Calculated properties

| compound | symmetry | system | functional | remark | result | measured |
|---|---|---|---|---|---|---|
| titanium nitride (TiN) | Fm-3m, no. 225 | (243) surface plane, unreconstructed, vicinal to N-ended (111), second lowest-energy edge termination in PBEsol at midway chemical potentials, whose least coordinated atom is N with 2 neighbours, stoichiometric | PBEsol | not checked against measurements; may include a rearrangement that the flat terrace's cell can't make | surface energy per unit area (chemical potentials midway between the pure elements' limits) 4.04 J m-2 | - |
| a free-standing (001) film of 6 cation layers cut from tetragonal (P42/nmc) Hf0.5Zr0.5O2 | - | indexed on a 3.6 × 3.6 × 5.2 Å cell, Hf and Zr in alternate planes, with 1 × (O replaced by 2 Cl) on each face per 26 Å² cell | HSE06 on r2SCAN+rVV10 geometries | not checked against measurements; it may have no barrier to the lower form; only metastable | surface energy per unit area (mean of both faces, relative to the crystal and free HCl and H2O at 0 K) 1.23 J m-2; E − E_ref (ref.: bulk monoclinic P21/c with isolated HCl and H2O at 0 K) 451.8 meV per cation | - |
| a free-standing (001) film of 6 cation layers cut from brookite (Pbca) TiO2 | - | indexed on a 9.2 × 5.4 × 5.1 Å cell, with 1 × (3 O replaced by 2 N) on each face per 50 Å² cell | r2SCAN on r2SCAN+rVV10 geometries | not checked against measurements | surface energy per unit area (mean of both faces, relative to the crystal and free NH3 and H2O at 0 K) 2.57 J m-2; formation energy from the clean slab per 2 N substituted for 3 O (NH3 consumed, H2O released, negative if exothermic) 4.438 eV; abs. face-to-face vacuum-level offset 0.00 eV | - |
| freestanding HfO2 membrane with (001) faces and 6 cation layers, derived from the antipolar orthorhombic Pbca polymorph | - | indexed on a 10.0 × 5.2 × 5.0 Å cell, at +3% biaxial strain, bare | r2SCAN on r2SCAN+rVV10 geometries | not checked against measurements; it may have no barrier to the lower form; only metastable | surface energy per unit area (mean of both faces, relative to the equally strained crystal) 1.77 J m-2; formation energy from unstrained monoclinic (P21/c) bulk 630.6 meV per cation; abs. face-to-face vacuum-level offset 0.00 eV | - |
| platinum (Pt) | Fm-3m, no. 225 | (335) surface plane, unreconstructed, vicinal to (111) | RPBE on rescaled PBEsol geometries | not checked against measurements | surface energy per unit area 1.40 J m-2 | Pt (Fm-3m): mean surface energy = 2.28 J/m² (polycrystal) |
| a free-standing (010) film of 12 cation layers cut from β (C2/m) Ga2O3 | - | indexed on a 12.2 × 3.0 × 5.8 Å cell, bare | r2SCAN on r2SCAN+rVV10 geometries | not checked against measurements | surface energy per unit area (mean of both faces) 1.53 J m-2; E_rel (ref. bulk β, C2/m) 274.5 meV per cation; abs. face-to-face vacuum-level offset 0.00 eV | - |
| free-standing GeO2 in the rutile structure (P42/mnm, (101) slab, thickness = 6 cation layers) | - | 2×1 cell, with 1 × (O replaced by 2 Cl) on each face per 46 Å² cell | PBEsol on r2SCAN+rVV10 geometries | not checked against measurements | surface energy per unit area (mean of both faces, relative to the crystal and free HCl and H2O at 0 K) 1.14 J m-2; energy with respect to rutile-structured (P42/mnm) bulk and isolated gas-phase HCl and H2O at 0 K 274.9 meV per cation; oxygen-to-chlorine substitution energy of the bare film per O replaced by 2 Cl (reactant HCl, byproduct H2O, negative if favorable) -1.349 eV; abs. face-to-face vacuum-level offset 0.04 eV | - |
| nickel (Ni) | Fm-3m, no. 225 | (132) surface plane, unreconstructed, vicinal to (111) | RPBE on rescaled PBEsol geometries | not checked against measurements | surface energy per unit area 2.04 J m-2 | Ni (Fm-3m): mean surface energy = 1.94 J/m² (at melting point, in vacuum, zero creep) |
| free-standing 6-cation-layer (01-11) slab of hexagonal P-3m1 La2O3 | - | indexed on a 3.9 × 3.9 × 6.1 Å cell, 2×1 cell, with 3 NH3 taken up on each face per 55 Å² cell | LDA on r2SCAN+rVV10 geometries | not checked against measurements | surface energy per unit area (mean of both faces, relative to the crystal and free NH3 at 0 K) 0.12 J m-2; relative energy with respect to bulk hexagonal P-3m1 and gas-phase NH3 at 0 K 33.5 meV per cation; total-energy change on adsorption per NH3 added to the pristine slab (negative if stabilizing) -0.840 eV | - |
| free-standing SnO2 in the rutile structure (P42/mnm, (110) slab, thickness = 4 cation layers) | - | 2×1 cell, with 2 HF taken up on each face per 43 Å² cell | r2SCAN on r2SCAN+rVV10 geometries | not checked against measurements | surface energy per unit area (mean of both faces, relative to the crystal and free HF at 0 K) -0.23 J m-2; energy relative to bulk rutile (P42/mnm) and isolated HF at 0 K -78.3 meV per cation; total-energy change on adsorption per HF added to the pristine slab (negative if stabilizing) -2.062 eV | - |
| freestanding (111)-oriented cubic Fm-3m ZrO2 thin film with a thickness of 5 cation layers | - | at +3% biaxial strain, bare, held to its symmetry | r2SCAN on r2SCAN+rVV10 geometries | not checked against measurements; keeps its phase only while its symmetry is held | surface energy per unit area (mean of both faces, relative to the equally strained crystal) 1.28 J m-2; formation energy from unstrained monoclinic (P21/c) bulk 593.7 meV per cation; abs. face-to-face vacuum-level offset 0.00 eV | - |
| free-standing α-Al2O3(01-12) slab (corundum, R-3c) with 8 cation layers | - | indexed on a 4.8 × 4.8 × 13.0 Å cell, with 1 × (3 O replaced by 2 N) on each face per 24 Å² cell | one-shot HSE06 on r2SCAN+rVV10 orbitals and geometries | not checked against measurements | surface energy per unit area (mean of both faces, relative to the crystal and free NH3 and H2O at 0 K) 5.81 J m-2; energy above bulk α (corundum, R-3c) plus free NH3 and H2O at 0 K 1101.6 meV per cation; formation energy from the clean slab per 2 N substituted for 3 O (NH3 consumed, H2O released, negative if exothermic) 6.079 eV; change in ionization potential relative to the bare film (from the bulk VBM, averaged over both surfaces) 0.17 eV | - |
| self-supporting (110) sphalerite-type GaN film (F-43m) containing 10 cation layers | - | indexed on a 4.5 × 4.5 × 4.5 Å cell, 2×2 cell, with 6 H2O taken up on each face per 57 Å² cell | r2SCAN+rVV10 | this method missed its lab check | surface energy per unit area (mean of both faces, relative to the crystal and free H2O at 0 K) -1.07 J m-2; total-energy change on adsorption per H2O added to the pristine slab (negative if stabilizing) -1.985 eV | - |
| a free-standing (110) film of 10 cation layers cut from zinc blende (F-43m) ZnO | - | indexed on a 4.5 × 4.5 × 4.5 Å cell, 2×2 cell, with 3 H2O taken up on each face per 58 Å² cell | r2SCAN+rVV10 | this method missed its lab check | surface energy per unit area (mean of both faces, relative to the crystal and free H2O at 0 K) 0.16 J m-2; total-energy change on adsorption per H2O added to the pristine slab (negative if stabilizing) -1.438 eV | - |
| freestanding (111)-oriented cubic fluorite CeO2 (Fm-3m) film 5 cation layers thick | - | with 1 × (3 O replaced by 2 N) on each face per 51 Å² cell | LDA on r2SCAN+rVV10 geometries | not checked against measurements | surface energy per unit area (mean of both faces, relative to the crystal and free NH3 and H2O at 0 K) 2.75 J m-2; energy relative to the bulk cubic (fluorite, Fm-3m) phase and free NH3 and H2O at 0 K 874.8 meV per cation; formation energy from the clean slab per 2 N substituted for 3 O (NH3 consumed, H2O released, negative if exothermic) 5.503 eV; abs. face-to-face vacuum-level offset 0.00 eV | - |